Crystal & Space group & Case & Method & Remark & Result \\
\hline
AgCu3 & Imma & - & mBEEF & - & electronic DOS in a window of about ±0.2 eV centered on the Fermi energy 0.273 states/eV per atom \\
Ti4NiCu & #123 & - & PBEsol+DMFT & - & largest local d moment surviving at long times in the paramagnet 0.101 μB; instantaneous d-shell moment (maximum over sites) 1.674 μB; effective mass enhancement 1.222 \\
PbSnSe2 & #160 & two-dimensional crystal, 1L & rVV10 & doubtful & conduction band minimum below the vacuum level 5.44 eV \\
RhPd & #156 & (11-20) slab, 5.4 Å slab & optB88-vdW & doubtful: it includes the strain energy of another functional's geometry & E_surf 2.23 J m⁻² \\
Nb3Zn & #223 & neutral interstitial C atom (C_i), calculated in a cell of 32 atoms & r2SCAN meta-GGA & - & maximum change in position of a host atom 0.519 Å \\
Ni6In2BiSb & P-6m2 & neutral Sb-on-In antisite, 30-atom cell & HSE06 hybrid DFT & - & electronic DOS in a window of about ±0.4 eV centered on the Fermi energy 0.387 states/eV per atom \\
GeSbSe & C2/m & sheet, 1 layer & GGA-PBEsol & - & calculated minimum direct band gap 0.705 eV \\
infinite-layer CaCuO2 & - & Nb dopant on a Ca site (NbCa), 1 out of 8 & HSE06 hybrid DFT & doubtful: this method may have relaxed the cell to another structure than the given one & substitutional energy -0.55 eV \\
BaPt2InSn & P-1 & - & r2SCAN meta-GGA & - & cell length a 4.706 Å; b 4.889 Å; unit-cell edge length c 10.61 Å \\
AuCu2Zn & Pmm2 & (110) surface, 4.3 Å film & HSE06 hybrid DFT & - & calculated energy gap 0.00 eV \\
HfFe2Ge & Fm-3m & neutral Hf vacancy, 32-atom cell, from the pure elements & r2SCAN+rVV10 & doubtful: it includes the strain energy of another functional's geometry & formation energy E_f 2.22 eV \\
LaAuS2 & Pbcm & neutral Cu interstitial, 32-atom cell & MS1 & doubtful & total spin moment per cell 0.067 μB; largest single-site spin moment (m_max) 0.003 μB \\
Cs2CeCl6 (cesium hexachlorocerate(IV)) & #164 & (0001) slab, 12.0 Å slab & HSE06 hybrid DFT & - & conduction band minimum below the vacuum level 4.40 eV \\
CoNi4Al5 & #12 & - & r2SCAN+rVV10 & - & electronic DOS in a window of about ±0.2 eV centered on the Fermi energy 0.473 states/eV per atom \\
Heusler TmPd2Sn & - & - & PBEsol+SOC & - & net spin moment 0.32 μB per atom \\
CoPt2Ni & #25 & neutral Pt-site vacancy (VPt) (next to 4 Co, 2 Ni and 6 Pt), calculated in a cell of 32 atoms & GGA-PBEsol & - & electronic DOS in a window of about ±0.4 eV centered on the Fermi energy 1.294 states/eV per atom; spin polarization ratio near the Fermi energy -46.00 %; total spin moment per cell 25.86 μB; largest single-site spin moment (m_max) 1.970 μB \\